Simulation summary

We ran r2SCAN-D4//ωB97X-D3(BJ) on the reaction CrCl2(g) → CrCl(g) + Cl(g) (remark: not checked against measurements) and found that its bond strength (BDE, 0 K) is 3.83 eV. When the gas-phase dissociation In(C5Me5)Me → In(C5Me5) + CH3 is calculated with ωB97M-V//ωB97X-D3(BJ) (remark: not checked against measurements), the bond strength (BDE, 0 K) is 0.33 eV. When the gas-phase dissociation SiCl(NHMe) → SiCl + NHMe is calculated with PBE0-D3(BJ)//ωB97X-D3(BJ) (remark: not checked against measurements), the bond strength (BDE, 0 K) is 4.15 eV. We ran PBE0-D3(BJ)//ωB97X-D3(BJ) on the gas-phase dissociation ReF6 → ReF5 + F (remark: not checked against measurements) and found that its bond strength (BDE, 0 K) is 3.91 eV. We ran B2GP-PLYP-D3(BJ)//ωB97X-D3(BJ) on the gas-phase dissociation SnCl(OMe) → SnCl + OCH3 (remark: not checked against measurements) and found that its bond strength (BDE, 0 K) is 3.50 eV. When the reaction MoCl5(NH2)(g) → MoCl5(g) + NH2(g) is calculated with PBE0-D3(BJ)//ωB97X-D3(BJ) (remark: not checked against measurements), the bond strength (BDE, 0 K) is 1.38 eV. When the gas-phase dissociation RuCpH(CO) → RuCpH + CO is calculated with B2GP-PLYP-D3(BJ)//ωB97X-D3(BJ) (remark: not checked against measurements), the bond strength (BDE, 0 K) is 2.33 eV. We ran B2GP-PLYP-D3(BJ)//ωB97X-D3(BJ) on the reaction CF2CFCF2(g) → C2F3(g) + CF2(g) (parent molecule: pentafluoroallyl radical) (remark: not checked against measurements) and found that its bond strength (BDE, 0 K) is 3.29 eV. We ran PBE0-D3(BJ)//ωB97X-D3(BJ) on the gas-phase dissociation SiI(OMe)2 → SiI(OMe) + OCH3 (remark: not checked against measurements) and found that its bond strength (BDE, 0 K) is 2.88 eV. When the gas-phase dissociation TiCl2(OMe)2 → TiCl(OMe)2 + Cl is calculated with B2GP-PLYP-D3(BJ)//ωB97X-D3(BJ) (remark: not checked against measurements), the bond strength (BDE, 0 K) is 4.26 eV. When the gas-phase dissociation Se(OH)(OiPr) → Se(OiPr) + OH is calculated with ωB97M-V//ωB97X-D3(BJ) (remark: not checked against measurements), the bond strength (BDE, 0 K) is 2.82 eV. When the reaction InF(NH2)(g) → InF(g) + NH2(g) is calculated with CCSD(T)//ωB97X-D3(BJ) (remark: not checked against measurements), the bond strength (BDE, 0 K) is 0.77 eV.